Formula, Symmetry, Method, V/N [Å^3/atom]
KYSn2O6, Fm-3m, MACE-MPA-0 (machine-learned potential), 13.5